Simulation summary

Compound; Method; Remark; Result; observed
Fm-3m Au(100) on P4/nmm CaHBr(001); r²SCAN+rVV10 with HSE06 band edges; this method failed a lab check: a barrier's change between two metals on one substrate; "electron barrier 2.22 eV; hole barrier 2.93 eV"; -
antifluorite K2S (111) covered by α-Al (111); r²SCAN+rVV10 with HSE06 band edges; this method failed a lab check: a barrier's change between two metals on one substrate; "electron barrier 2.60 eV; hole barrier 0.759 eV"; -
cubic Si (110) covered by CsCl-type PrCd (110); r²SCAN+rVV10 with HSE06 band edges; "this method failed a lab check: a barrier's change between two metals on one substrate; 4f levels left out"; "electron barrier 0.473 eV; hole barrier 0.643 eV"; -
R-3m Ti8C5(0001) on Fm-3m Li2S(111); r²SCAN+rVV10 with HSE06 band edges; this method failed a lab check: a barrier's change between two metals on one substrate; "electron barrier 0.364 eV; hole barrier 3.96 eV"; -
Fm-3m Pt(110) on F-43m ZnS(110); r²SCAN+rVV10 with HSE06 band edges; this method failed a lab check: a barrier's change between two metals on one substrate; "electron barrier 1.30 eV; hole barrier 2.11 eV"; Pt on ZnS: Schottky barrier for electrons = 1.84 eV (300 K, n-type, highest reported value)
film of Os on InP (001); r²SCAN with HSE06 band edges; "this method failed a lab check: a barrier's change between two contacts on one III–V crystal; this method failed a lab check: a barrier's change between two nitrides or other such compounds on Si or Ge"; "electron barrier 0.331 eV; hole barrier 1.01 eV"; -
Sr (001) on La2O3 (0001); r²SCAN+rVV10 with HSE06 band edges; -; electron barrier 0.754 eV; -
film of IrSi on Si (001); r²SCAN with HSE06 band edges; -; "electron barrier 0.646 eV; hole barrier 0.473 eV"; IrSi on Si: Schottky barrier for electrons = 0.93 eV (n-type, highest reported value), Schottky barrier for holes = 0.152 eV (p-type Si, infrared detector diode)